DFT results

* hafnium tantalum tungsten silicide (HfTaW2Si2) (Fmm2), W-site Ti, 12.5% Ti doping: HSE06 hybrid DFT D(E) averaged from about 0.4 eV below to about 0.4 eV above EF 0.486 states/eV per atom